Calculated properties

We ran HSE06 on P on the Si site paired with P on the Si site in alpha-quartz silicon(IV) oxide [P3₂21] (total spin moment of 1 μB in the -1 charge state and 0 μB in the -2 charge state, with a metastable structure in the -1 charge state) (remark: one charge is never the lowest (negative U)) and found that its E(-2/-1) - E_VBM is 5.61 eV and its E_CBM - E(-2/-1) is 2.21 eV.
We ran RPBE on rescaled r2SCAN geometries on an extra C atom in amorphous Ta50C25N25 (in one cell, at the highest saddle of the easiest endless path, with nearby atoms C 1.48, Ta 2.05, Ta 2.08, Ta 2.15 Å away, without zero-point energy) (remark: not checked against measurements; one hop may have a higher saddle; exchange with the host's own atoms wasn't searched, and may be easier; for H in metallic glasses such barriers are mostly above the measured ones; a learned potential made the glass) and found that its solution energy plus diffusion barrier per atom, from diamond is 2.66 eV and its diffusion energy barrier is 3.03 eV.
We ran rev-vdW-DF2 on the reaction Hacac* → acac* + H* on Al/Cu-terminated η2-CuAl(001) (axes b < c < a) (Hacac: acetylacetone (enol), acac: acetylacetonate) (remark: the surface itself rearranges) and found that its length of the breaking O-H bond in the transition state is 1.41 angstrom, its rigid-slab imaginary frequency at the first-order saddle point, given as a positive number is 1029 cm^-1, its Bader charge on the adsorbate in the transition state (net) is -2.22 e and its ZPE(TS) − ZPE(reactant state) is -0.20 eV.
We ran HSE06 (partly with r2SCAN force constants) + T-matrix and Boltzmann transport on Bi on the Al site in alpha-aluminum(III) oxide (+2 charge state, 1 × 10²⁰ defects per cm³, excluding scattering by free carriers, isotropic average) (remark: the same calculation in r2SCAN missed its lab check on dopants that give free carriers; the defect's scattering is probably a little low; may not be converged in the phonon mesh) and found that its phononic thermal conductivity kph at 200 K is 34.9 W/(m K), its phononic thermal conductivity kph at 400 K is 18.4 W/(m K) and its phononic thermal conductivity kph at 600 K is 13.0 W/(m K).
When BaZrO₃ (perovskite, 8 f.u. cell, 1 C in place of Zr) (stress-free, space group Cm, pseudocubic axes a ≤ b ≤ c, single domain at 0 K and fixed strain) is calculated with PBEsol (remark: not checked against measurements; the cell is polar, so this may be a frozen ferroelectric's response), the relative permittivity εr in the c direction from the D–E chord between ±1 MV/cm is 44.0, the change in c-axis polarization on applying 1 MV/cm along c with the stiffer polarity is 3.69 μC/cm², the charged energy density at 1 MV/cm along c, in the less polarisable sense is 1.83 J/cm³, the induced polarization at 1 MV/cm in the softer direction along the c axis is 3.92 μC/cm² and the stored energy density at 1 MV/cm along c (softer field polarity) is 2.00 J/cm³.
When an ordered monolayer of the alkyne C6H10 (R-C≡CH → RCC* + ½ H2, R = butyl) on clean Ta(110) (packing density 5.21 molecules/nm², 2 per supercell) is calculated with rev-vdW-DF2 (remark: this kind of calculation missed its lab check; such tilts were far too large), the average tilt of the tails away from the perpendicular to the surface is 29 deg.
We ran RPBE ΔSCF on r2SCAN+rVV10 geometries on a Cl atom (in BCl2; bonded to B, and to Ti of the surface; one of 2 alike) of the adsorbed product of the step BCl3 → BCl2* + Cl* on bare TiN(100) (coverage 0.86 per nm²) (remark: not checked against measurements; the product may have lower forms) and found that its BE(Cl 2p3/2) + Φ(adsorbate-free surface) − BE(Cl 2p3/2, Cl bonded to B in BCl₃ gas) is -4.46 eV.
When an O atom (bonded to 2 In and 2 Zn; to 2 In and 1 Zn without the defect; 2.86 Å from the defect) at an O vacancy holding one H (charge -1; as H on metal; the missing O was bonded to 1 In, 1 Ga and 2 Zn; nearest metals Ga at 2.0 Å, Zn at 2.1 Å, Zn at 2.1 Å, In at 2.5 Å and Ga at 3.3 Å) in In-Ga-Zn oxide (amorphous, 3:1:2 metal atomic ratio) is calculated with r2SCAN (remark: such values missed their lab check; a learned potential made the glass; it may ionize in a larger cell; metals trap two of the electrons, and in HSE06 such forms are almost never as stable as charge +1), the ¹⁷O QCC (C_Q) is 2.36 MHz and the quadrupolar asymmetry is 0.44.
We ran LAK on r2SCAN geometries on an O atom (bonded to 1 In, 1 Ga and 1 Zn; 3.44 Å from the defect) at interstitial H (charge +1; as a hydroxyl; nearest metals Zn at 2.6 Å, In at 2.7 Å, In at 3.0 Å, In at 3.0 Å and In at 3.0 Å) in In-Ga-Zn oxide (amorphous, 2:1:1 metal atomic ratio) (remark: such values missed their lab check; a learned potential made the glass; includes a lasting rearrangement of the glass) and found that its ¹⁷O QCC (C_Q) is 5.14 MHz.
We ran LDA on α-PbO2-type TiO2 with 1 V for Ti and 1 N for O in 16 formula units (lowest arrangement found, stress-free) (remark: the same calculation in r2SCAN+rVV10 missed its lab check; these methods wrongly put other TiO2 phases below rutile; the α-PbO2-type cell's phonons weren't tested) and found that its E − E_rutile is -25.3 meV per formula unit.
We ran HSE06 on F at an interstitial site paired with Mn on the Ga site in gallium mononitride (charge 0, spin 3/2, about Cs symmetry, nucleus: N with 3 Ga at 1.93 to 2.05 Å and 1 Mn at 1.97 Å, 1.97 Å from the atom with the most spin, mean of 2 alike) and found that its isotropic hyperfine parameter A_iso of ¹⁴N is -2.34 MHz, its nitrogen-14 anisotropic hyperfine parameter (A∥ − a)/2 is -3.11 MHz, its ¹⁴N nuclear quadrupole coupling constant is 2.03 MHz, its η_EFG is 0.58, its local spin population from Voronoi analysis is -0.153 electrons and its atomic s spin population ρs (PAW sphere) is -0.005 electrons.
When the band of the O-H stretch of hydrogen-bonded OH bonded to Ga and In (one mode per cell) at the reacting site before the step O-MoO2Cl* + H2O → O-MoO2(OH)* + HCl (earlier: MoO2Cl2 binds at O-H and loses Cl as HCl) on amorphous InGaZnO4 with 6.9 OH per nm² (1.2 nm² cell) is calculated with rev-vdW-DF2 (remark: such values missed their lab check in r2SCAN+rVV10; one small patch, and a learned potential made the glass), the harmonic frequency is 3228 cm^-1.
When an extra He atom in amorphous Ta2N (mean over cells, at the highest saddle of the easiest endless path) is calculated with r2SCAN (remark: a learned potential made the glass), the dNN of He is 1.88 angstrom and the nearest-neighbour count of He is 3.3.
When the ligand transfer F* + SiHCl(CH3)2 → H* + SiFCl(CH3)2, which hands H to a top Zr atom (originally bonded to 5 F and 3 O) on F-terminated m-ZrO₂(1̄11) (18.0 F nm⁻²) (periodic surface cell, 1.33 nm² in area) is calculated with HSE06-D3(BJ)//r2SCAN+rVV10 (remark: r2SCAN+rVV10 missed its lab check on barriers; the starting site has a lower form; the surface is metastable, as it has a lower form), the barrier height measured from the adsorbed state is 1.11 eV, the apparent activation barrier relative to the separated reactants is 0.35 eV and the activation energy of the reverse reaction, measured from the adsorbed products is 0.35 eV.
When an O atom (bonded to 4 Zn; 2.74 Å from the defect) at two interstitial H from a split H2 (charge 0; as one H on metal and a hydroxyl; the metals nearest to either H are Zn at 1.7 Å, Zn at 1.7 Å, Zn at 2.3 Å, Zn at 2.4 Å and Zn at 2.6 Å) in non-crystalline In-Zn oxide of metal composition In:Zn = 1:5 is calculated with r2SCAN (remark: such values missed their lab check; a learned potential made the glass), the ¹⁷O QCC (C_Q) is 2.13 MHz and the quadrupolar asymmetry is 0.85.
We ran ωB97M-V//ωB97X-D3(BJ) on the product complex of the gas-phase ligand exchange Zr(N(CH3)2)4 + Al(CH3)3 → Zr(N(CH3)2)3(CH3) + Al(N(CH3)2)(CH3)2 (spin multiplicity 1) (remark: not checked against measurements) and found that its H_rel (298 K, separated reactants as zero) is -157.1 kJ/mol.
When an O atom (neighbours Ga at 1.85 Å (which has 4 O), Ga at 2.01 Å (5 O), In at 2.04 Å (6 O)) in amorphous In-Ga-Zn oxide (In:Ga:Zn = 1:4:1) (defect-free, quenched sample 7, 1 eV broadening, energy scale calibrated to ZnO's measured peak) is calculated with r2SCAN with a full core hole (remark: such values missed their lab check; a learned potential made the glass), the onset energy of the oxygen K-edge NEXAFS spectrum at the 0.25 Mb level is 532.28 eV, the intensity-weighted mean energy of the O K-edge absorption (528–548 eV) is 538.73 eV, the energy position of peak 1 of 2 in the O K-edge X-ray absorption near-edge structure is 534.0 eV and the E_peak (O K-edge XAS, 2nd of 2 peaks) is 538.0 eV.
When an In atom (bonded to 5 O; to 4 O without the defect; 3.81 Å from the defect) at an O vacancy (charge +2; the missing O was bonded to 4 In; nearest metals In at 1.8 Å, In at 2.4 Å, In at 2.9 Å, In at 3.0 Å and Zn at 3.2 Å) in non-crystalline In-Zn oxide of metal composition In:Zn = 5:1 is calculated with LAK on r2SCAN geometries (remark: such values missed their lab check, which had only other elements; a learned potential made the glass), the ¹¹⁵In C_Q is 234 MHz.
We ran transition-state theory on r2SCAN+rVV10 on an Ir monomer at a close-packed step on Ag(100) (remark: this method missed its lab check on barriers; the adatom is metastable, as it's lower once it enters or rearranges the surface) and found that its edge-diffusion jump rate per path along the base of the step at 25 °C is 94 s⁻¹, its edge-diffusion jump rate per path along the base of the step at 100 °C is 12000 s⁻¹, its edge-diffusion jump rate per path along the base of the step at 250 °C is 3.1e+06 s⁻¹ and its edge-diffusion jump rate per path along the base of the step at 400 °C is 6.7e+07 s⁻¹.
When an O atom (bonded to 1 Si at 1.61 Å, 1 Zr at 2.17 Å and 1 Hf at 2.49 Å; 2.9 Å from the defect's centre; 0.2 Å into the amorphous SiO2 from the interface) at an O vacancy with added Cl (charge 0; spin moment 1 μB; 0.6 Å into the orthorhombic Hf0.5Zr0.5O2 from the interface) in a stack of o-Hf₀.₅Zr₀.₅O₂(100) on a-SiO₂ is calculated with PBEsol ΔSCF on HSE06 geometries (remark: atoms' shifts narrowly missed their lab check; one small model of the interface; the alloy is an ordered stand-in), the O 1s initial-state shift referenced to the same atom without the defect is -0.12 eV and the core-hole screening contribution to the O 1s shift with respect to the same atom in the absence of the defect is -0.12 eV.
When Cr on the Ti site in anatase titanium(IV) oxide [I4₁/amd] (charge 0, spin 1, about C2v symmetry, nucleus: Ti with 6 O at 1.94 to 1.98 Å, 3.75 Å from the atom with the most spin, mean of 2 alike) is calculated with DD-PBE0 on HSE06 geometries, the local spin population from Voronoi analysis is 0.004 electrons.
When V_O in amorphous In-Mg-O (In:Mg = 5:1 at. ratio) is calculated with HSE06 (relaxed in HSE06) (remark: a learned potential made the glass; not checked against measurements; the RPA puts such levels lower in energy; leaves out sites that trap nothing; some of its traps are shallow in r2SCAN, and may ionise in a larger cell), the σ[ε(+2/0)], site-to-site is 0.38 eV, the site-to-site variation (standard deviation) of the +2/0 level, after any energetically favourable hop at each charge is 0.31 eV and the σ of the (+2/0) transition level over sites, same site for both charge states is 0.29 eV.
When an O atom (bonded to 3 In and 1 Ga; 2.88 Å from the defect) at an O vacancy with one H 3.2 Å away (charge -1; as H on metal; the missing O was bonded to 3 In and 1 Ga; the metals nearest to the vacant site are Ga at 1.7 Å, In at 1.8 Å, In at 2.5 Å, Ga at 3.6 Å and Ga at 3.7 Å) in non-crystalline In-Ga oxide of metal composition In:Ga = 1:1 is calculated with r2SCAN (remark: not checked against measurements; a learned potential made the glass; metals trap two of the electrons, and in HSE06 such forms are almost never as stable as charge +1; without the cell's charged background, about 0.2 eV higher per unit of positive charge; with the core hole its sign may differ), the initial-state chemical shift of the O 1s binding energy from its mean in the defect-free film is -0.32 eV and the initial-state O 1s core-level shift (CLS) from the same atom's binding energy in the pristine structure is -0.13 eV.
When N at an interstitial site in columbium carbide [Fm3̄m] (at 1 bar N₂, assuming no compound formation) is calculated with PBEsol on rescaled r2SCAN geometries (remark: not checked against measurements; the defect's cell may have distorted, which slightly raises its energy), the log₁₀ solubility of N (N/host atomic ratio) at 100 °C is -50.9, the log₁₀ solubility of N (N/host atomic ratio) at 400 °C is -29.6 and the log₁₀ solubility of N (N/host atomic ratio) at 800 °C is -19.7.